Calculated properties

In₂GeTe in No. 122 | hybrid DFT (HSE06) (remark: k-mesh untested) | κ_lat (a axis, 300 K, HSE06 BTE): 5.71 W/mK | BTE-calculated LTC along the b axis at room temperature using HSE06: 5.71 W/mK | lattice part of the thermal conductivity parallel to c at room temperature (Boltzmann transport theory, HSE06 hybrid DFT): 5.09 W/mK | average lattice thermal conductivity without isotope scattering at room temperature from the Boltzmann transport equation using HSE06: 5.57 W/mK | κL along the highest-κL direction (BTE, HSE06, 300 K): 5.71 W/mK
Ra₃Sr₃Sb₂N₂ (112̄2) in No. 194 | r2SCAN+rVV10 | surface energy γ: 0.74 J/m^2
C14 Laves phase ScTc2 in P63/mmc | DFT (r2SCAN) | second-largest principal plasma energy ħω_p as a fraction of the largest: 0.96 | solar absorptance of a flat surface: 33 % | light transmittance τv of a layer of thickness 200 nm under daylight illumination: 0.00 % | plasmonic FOM (−Re ε/Im ε) at 555 nm: 0.38 | spectral reflectance at 555 nm: 65 % | polarization contrast in reflectance at 555 nm: 5 points
LaGdO2 in R-3m | Boltzmann equation in r2SCAN | relative coherence contribution to the lattice thermal conductivity at room temperature (BTE, r2SCAN): 0.23 % | ⟨Γ/ω⟩ (phonon BTE, r2SCAN, 300 K): 0.57 %